Calculated properties

C₈H₉NSe [P1̄, No. 2], +1.5% (001) biaxial strain, out-of-plane dimension fixed by HSEsol -> calculated band gap Eg 2.88 eV